Calculated properties

alpha-quartz SiO2, (F_O–As_Si) defect complex, charge +1, spin 1/2, about C1 symmetry, nucleus: As with 3 O at 1.69 to 1.72 Å, part of the defect and with the most spin by PBEsol on HSE06 geometries (remark: this charge is never the stable one) -> eQV_zz/h at the ⁷⁵As nucleus -39.8 MHz, net unpaired spin inside the atomic Voronoi polyhedron 0.360 electrons
zinc-blende GaAs in F-43m, interstitial As, charge 0, spin 1/2, about Cs symmetry, nucleus: As with 1 As at 2.38 Å and 3 Ga at 2.38 to 2.59 Å, part of the defect, 2.38 Å from the atom with the most spin by HSE06 hybrid DFT -> eQV_zz/h at the ⁷⁵As nucleus -127 MHz, nuclear quadrupole coupling asymmetry η 0.21, net unpaired spin inside the atomic Voronoi polyhedron 0.230 electrons, s-projected spin magnetization within the atom's PAW sphere 0.001 electrons, spin-up minus spin-down p occupation in the atom's PAW sphere 0.123 electrons
beta-Si3N4, As_N defect, charge +1, spin 1/2, on the N site with 3 Si at a mean 1.73 Å, about C3h symmetry, nucleus: As with 3 Si at 2.18 Å, part of the defect and with the most spin by r2SCAN on HSE06 geometries (remark: this charge is never the stable one) -> eQV_zz/h at the ⁷⁵As nucleus 173 MHz, net unpaired spin inside the atomic Voronoi polyhedron 0.599 electrons
Si-I, (C_i–As_Si) defect complex, charge 0, spin 1/2, about Cs symmetry, nucleus: As with 1 C at 1.90 Å and 2 Si at 2.34 Å, part of the defect, 1.9 Å from the atom with the most spin by HSE06 hybrid DFT (remark: sensitive to the k-mesh) -> eQV_zz/h at the ⁷⁵As nucleus -102 MHz, nuclear quadrupole coupling asymmetry η 0.64, net unpaired spin inside the atomic Voronoi polyhedron -0.006 electrons, s-projected spin magnetization within the atom's PAW sphere -0.002 electrons, spin-up minus spin-down p occupation in the atom's PAW sphere -0.016 electrons, d-projected spin magnetization within the atom's PAW sphere 0.009 electrons
4H-SiC, (V_Si–As_Si) defect complex, 4H polytype, charge -1, spin 1, on the quasi-cubic site of Si and the quasi-cubic site of Si, about C1 symmetry, nucleus: As with 4 C at 1.82 to 1.95 Å, part of the defect, 4.88 Å from the atom with the most spin by r2SCAN on HSE06 geometries -> eQV_zz/h at the ⁷⁵As nucleus -78.6 MHz, net unpaired spin inside the atomic Voronoi polyhedron 0.002 electrons